Within PBEsol on HSE06 geometries, the N–Sn complex (N$_{O}$–Sn$_{Hf}$) in monoclinic HfO$_{2}$ (charge +2, spin 1/2, on the O site with 3 Hf at a mean 2.08 Å, about C1 symmetry, nucleus: Hf with 6 O at 2.05 to 2.23 Å and 1 N at 2.24 Å, 2.24 Å from the atom with the most spin) (remark: the isotropic part lacks core polarization) is found to have an isotropic ¹⁷⁷Hf hyperfine coupling a of -12.9 MHz and an axial ¹⁷⁷Hf hyperfine coupling b (A∥ = a + 2b) of -0.66 MHz.
Ru (Fm-3m) (in tension along [221], other stresses relaxed) was studied in DFT-r2SCAN, where its Young's modulus (at small strain) equals 560 GPa.